Computed values

Task: estimate the rev-vdW-DF2 result for NH2NH adsorbed on Ir(111) precovered with 1.9 (Cp) per nm² (1.61 nm² cell) (remark: the layer has a lower arrangement that the search missed).
Answer: shortest bond from adsorbate N to surface Ir 2.11 Å, N-H bond length within the adsorbate 1.03 Å and N-N bond length within the adsorbate 1.45 Å